dehydrated a-SiO2 (strained, exposed Si sites, 1.4 free OH nm⁻²), O atom (in C2H3O2; bonded to C, and to Si of the surface) of reacted acetic acid (split into C2H3O2 (on Si) and H (on O)), θ = 0.69 nm⁻²
functional: PBEsol ΔSCF on r²SCAN+rVV10 geometries
remark: its lab check passed, but had no case like this; one small patch, and a learned potential made the glass; the surface is metastable, as it has a lower form; other products may be lower
O 1s binding energy (referenced to the vacuum level of the adsorbate-free surface, calibrated to one measured line): 539.16 eV
O 1s BE shift from the substrate signal: 0.99 eV

hydroxyl-terminated α-Al2O3(0001) at a bridging OH coverage of 15.3 nm⁻², surface O atom (bonded to Al, and to Mo of the adsorbate; 0.6 Å above the adsorbate-free surface's top heavy atom) beside the adsorbed product of the step O-H* + MoF6 → O-MoF5* + HF, θ = 0.73 nm⁻²
functional: r²SCAN ΔSCF on r²SCAN+rVV10 geometries
remark: its lab check passed, but had no case like this; the product may have lower forms; less sure, as electrons probably drifted into a level that the hole pulls down
O 1s binding energy (referenced to the vacuum level of the adsorbate-free surface, calibrated to one measured line): 536.00 eV
O 1s BE shift from the substrate signal: 1.76 eV
final-state relaxation term in BE(O 1s) − BE(substrate O 1s): -0.92 eV

pristine aluminum (111) substrate, O atom (bonded to H and C, and to Al of the surface) of intact adsorbed EtOH, θ = 0.91 nm⁻²
functional: r²SCAN ΔSCF on r²SCAN+rVV10 geometries
remark: its lab check passed, but had no case like this
O 1s XPS peak position on a Fermi-referenced binding-energy scale calibrated with one measured line: 534.15 eV

hydroxylated m-HfO2(-111) with terminal and bridging OH coverages of 2.3 and 2.3 nm⁻², surface O atom (bonded to 3 Hf, and to O of the adsorbate; 1.3 Å below the adsorbate-free surface's top heavy atom) beside adsorbed atomic O, θ = 0.76 nm⁻²
functional: PBEsol ΔSCF on r²SCAN+rVV10 geometries
remark: its lab check passed, but had no case like this; less sure, as electrons probably drifted into a level that the hole pulls down
O 1s binding energy (referenced to the vacuum level of the adsorbate-free surface, calibrated to one measured line): 537.71 eV
O 1s BE shift from the substrate signal: 2.36 eV

bare a-InGaZnO4 surface, O atom (bonded to C, and to Zn of the surface; accepting an H bond from O) of intact adsorbed hexafluoroacetylacetone (enol), θ = 0.86 nm⁻²
functional: r²SCAN ΔSCF on r²SCAN+rVV10 geometries
remark: its lab check passed, but had no case like this; one small patch, and a learned potential made the glass; at best metastable, as a reacted form is lower; a bond of the surface opens
O 1s binding energy (referenced to the vacuum level of the adsorbate-free surface, calibrated to one measured line): 538.02 eV
O 1s BE shift from the substrate signal: 1.99 eV
initial-state O 1s chemical shift referenced to the substrate signal: 0.98 eV
final-state relaxation term in BE(O 1s) − BE(substrate O 1s): 1.01 eV

Ru(0001) with a quarter monolayer of atomic oxygen adsorbed at hcp hollows in a (2×2) arrangement, O atom (bonded to C, and to Ru of the surface) of intact adsorbed COS, θ = 0.99 nm⁻²
functional: RPBE ΔSCF on r²SCAN+rVV10 geometries
remark: its lab check passed, but had no case like this; partly dissociated, with a bond stretched by over 18%; at best metastable, as a reacted form is lower
O 1s XPS peak position on a Fermi-referenced binding-energy scale calibrated with one measured line: 530.55 eV

gaseous pentaethoxoniobium (Nb(OEt)5), O atom (bonded to C and Nb; one of 5 alike), in the isolated-molecule limit
functional: r²SCAN ΔSCF on r²SCAN+rVV10 geometries
remark: its lab check passed, but lacked some of these elements
O 1s ionization potential (IP, relative to vacuum, aligned to one experimental line): 536.47 eV
ΔBE(O 1s) vs. gas-phase H2O (reference O bonded to 2 H): -3.43 eV
initial-state term of ΔEB(O 1s) relative to O attached to 2 H in H2O gas: -0.51 eV
core-hole screening part of the O 1s CLS relative to O coordinated to 2 H in an isolated H2O molecule: -2.92 eV

clean RuAl(110) surface, O atom (in C4H10AlO; bonded to C and Al, and to Al of the surface) of reacted AlMe2(OiPr) (split into C4H10AlO (on Al and Ru) and CH3 (on Ru)), θ = 1.00 nm⁻²
functional: RPBE ΔSCF on r²SCAN+rVV10 geometries
remark: its lab check passed, but had no case like this; other products may be lower
O 1s XPS peak position on a Fermi-referenced binding-energy scale calibrated with one measured line: 531.47 eV

p(2×2)-O/Ir(111) (0.25 ML, fcc hollow), surface O atom (bonded to Ir, and to C and Al of the adsorbate; 0.9 Å above the adsorbate-free surface's top heavy atom) beside reacted AlHMe2 (split into CH3Al (on Ir and O), H (on Ir) and CH3 (on O)), θ = 0.98 nm⁻²
functional: r²SCAN ΔSCF on r²SCAN+rVV10 geometries
remark: its lab check passed, but had no case like this; other products may be lower
O 1s XPS peak position on a Fermi-referenced binding-energy scale calibrated with one measured line: 531.13 eV

clean NiAl(110) surface, O atom (in CO; bonded to C) of reacted Mo(CO)6 (split into C5MoO5 (on Al and Ni) and CO (on Ni)), θ = 1.08 nm⁻²
functional: RPBE ΔSCF on r²SCAN+rVV10 geometries
remark: its lab check passed, but had no case like this; other products may be lower
O 1s XPS peak position on a Fermi-referenced binding-energy scale calibrated with one measured line: 532.29 eV

bare C54-phase TiSi2(001), O atom (bonded to C, and to Ti of the surface) of intact adsorbed CO, θ = 0.64 nm⁻²
functional: r²SCAN ΔSCF on r²SCAN+rVV10 geometries
remark: its lab check passed, but had no case like this; the thin slab distorts; the surface is metastable, as it has a lower form
O 1s XPS peak position on a Fermi-referenced binding-energy scale calibrated with one measured line: 530.59 eV